DFT results

With r2SCAN+rVV10, we obtain for MoO2Cl2 adsorbed on a full inhibitor layer of butyltrihydroxysilane (bound by Si(nBu)(OH)3 + H* → SiC4H11O2* + H2O; 2.8 per nm²), less one molecule per cell, on amorphous SiO₂ with 4.1 OH/nm² (1.45 nm² cell) (remark: not checked against measurements; one patch of a glass that a learned potential made; the slab has a lower form) a molecular ΔE_ads (negative for binding) of -1.05 eV. With r2SCAN+rVV10, we obtain for NH3 adsorbed on a full inhibitor layer of aniline (bound by aniline → C6H6N* + ½ H2; 5.4 per nm²) on bare Cu(111) slab (1.48 nm² cell) (remark: this method missed its lab check on layers' densities and losses; the reference surface relaxed to a lower form) a molecular ΔE_ads (negative for binding) of -0.27 eV. With optB88-vdW//r2SCAN+rVV10, we obtain for tetrakis(dimethylamido)molybdenum adsorbed on a full inhibitor layer of (dimethylamino)trimethylsilane (bound by SiMe3(NMe2) + H* → SiC3H9* + C2H7N; 2.7 per nm²) on amorphous Al2O3 with 7.2 OH per nm² (1.11 nm² cell) (remark: not checked against measurements; one patch of a glass that a learned potential made; the slab has a lower form) a molecular ΔE_ads (negative for binding) of -0.94 eV. Calculations on RuO4 adsorbed on a full inhibitor layer of trimethoxy(propyl)silane (bound by Si(nPr)(OMe)3 → SiC5H13O2* + CH3O*; 1.7 per nm²) on bare (100) face of TiN (1.78 nm² cell) with rev-vdW-DF2//r2SCAN+rVV10 (remark: not checked against measurements) yield a molecular ΔE_ads (negative for binding) of -3.04 eV. Calculations on HfCl4 adsorbed on a full inhibitor layer of pyridine (bound by pyridine + H* → C5H6N*; 1.4 per nm²), less one molecule per cell, on amorphous TiO₂ with 4.1 OH/nm² (1.46 nm² cell) with r2SCAN+rVV10 (remark: not checked against measurements; one patch of a glass that a learned potential made) yield a molecular ΔE_ads (negative for binding) of -2.40 eV. With r2SCAN+rVV10, we obtain for tetrakis(ethylmethylamido)hafnium adsorbed on a full inhibitor layer of bis(dimethylamino)dimethylsilane (bound by SiMe2(NMe2)2 → SiC6H17N2* + ½ H2; 1.9 per nm²), less one molecule per cell, on bare Ru(0001) slab (1.57 nm² cell) (remark: not checked against measurements) a molecular ΔE_ads (negative for binding) of -1.43 eV. With rev-vdW-DF2//r2SCAN+rVV10, we obtain for MoCl5 adsorbed on a full inhibitor layer of butanethiol (bound by BuSH + OH* → C4H9S* + H2O; 4.1 per nm²) on amorphous WO3 with 4.1 OH per nm² (a model of tungsten's native oxide) (1.46 nm² cell) (remark: not checked against measurements; one patch of a glass that a learned potential made) a molecular ΔE_ads (negative for binding) of -0.55 eV. With rev-vdW-DF2//r2SCAN+rVV10, we obtain for tetrakis(dimethylamido)hafnium adsorbed on a full inhibitor layer of acetylacetone (enol) (bound by Hacac → C5H7O2* + ½ H2; 2.7 per nm²), less one molecule per cell, on bare W(110) slab (1.48 nm² cell) (remark: not checked against measurements) a molecular ΔE_ads (negative for binding) of -0.73 eV. With HSE06-D3(BJ)//r2SCAN+rVV10, we obtain for bis(acetylacetonato)dioxomolybdenum adsorbed on amorphous Si₃N₄ surface with 4.3 NH₂ nm⁻² and 4.3 NH nm⁻² (2.33 nm² cell) (remark: not checked against measurements; one patch of a glass that a learned potential made; the slab has a lower form) a molecular ΔE_ads (negative for binding) of -1.36 eV. With rev-vdW-DF2//r2SCAN+rVV10, we obtain for MoO2Cl2 adsorbed on a full inhibitor layer of ethanol (bound by EtOH → C2H5O* + ½ H2; 5.9 per nm²), less one molecule per cell, on bare Mo(110) (1.54 nm² cell) (remark: not checked against measurements; the reference layer relaxed to a lower form) a molecular ΔE_ads (negative for binding) of -3.81 eV. Calculations on tricarbonyl(trimethylenemethane)ruthenium adsorbed on a full inhibitor layer of ethanol (bound by EtOH → C2H5O* + ½ H2; 4.2 per nm²) on bare Pt(111) (1.67 nm² cell) with rev-vdW-DF2//r2SCAN+rVV10 (remark: not checked against measurements; the reference layer relaxed to a lower form) yield a molecular ΔE_ads (negative for binding) of -0.38 eV. With optB88-vdW//r2SCAN+rVV10, we obtain for TiBr4 adsorbed on H/Si(100)-(2×1) at one H per dimer atom (1.18 nm² cell) (remark: not checked against measurements) a molecular ΔE_ads (negative for binding) of -0.53 eV. Calculations on MoCl5 adsorbed on 4H-SiC(0001) with 1 ML of OH (one atop each surface Si) (0.98 nm² cell) with optB88-vdW//r2SCAN+rVV10 (remark: not checked against measurements; on the hexagonally stacked one of this polytype's two terraces) yield a molecular ΔE_ads (negative for binding) of -0.60 eV. Calculations on Mo(CO)6 adsorbed on hydroxylated monoclinic ZrO2(-111), with 4.5 bridging OH per nm² (1.33 nm² cell) with r2SCAN+rVV10 (remark: not checked against measurements) yield a molecular ΔE_ads (negative for binding) of -0.72 eV. Calculations on aniline adsorbed on bare (110) face of RuO₂ (1.18 nm² cell) with rev-vdW-DF2//r2SCAN+rVV10 (remark: this method missed its lab check on desorption; its electronic state is in doubt; r2SCAN+rVV10's magnetism here may be an artefact) yield a molecular ΔE_ads (negative for binding) of -2.31 eV. Calculations on tetrakis(ethylmethylamido)hafnium adsorbed on a full inhibitor layer of bis(dimethylamino)dimethylsilane (bound by SiMe2(NMe2)2 + H* → SiC4H12N* + C2H7N; 1.7 per nm²) on amorphous HfO₂ with 6.7 OH/nm² (1.19 nm² cell) with optB88-vdW//r2SCAN+rVV10 (remark: not checked against measurements; one patch of a glass that a learned potential made) yield a molecular ΔE_ads (negative for binding) of -1.33 eV. Calculations on Mo(CO)6 adsorbed on Cu₂O(100) with a bridging OH density of 5.6 nm⁻², as a model of the native oxide on Cu (1.43 nm² cell) with r2SCAN+rVV10 (remark: not checked against measurements) yield a molecular ΔE_ads (negative for binding) of -0.56 eV. Calculations on SiHCl3 adsorbed on bare Si₀.₅Ge₀.₅(100) slab whose surface dimers are buckled with p(2×2) periodicity (1.22 nm² cell) with r2SCAN+rVV10 (remark: not checked against measurements; one random arrangement of the alloy) yield a molecular ΔE_ads (negative for binding) of -0.45 eV. Calculations on HfCl4 adsorbed on a full inhibitor layer of ethanol (bound by EtOH → C2H5O* + ½ H2; 5.4 per nm²) on bare Co(0001) (1.47 nm² cell) with r2SCAN+rVV10 (remark: not checked against measurements; it binds more strongly between the inhibitors) yield a molecular ΔE_ads (negative for binding) of -0.38 eV.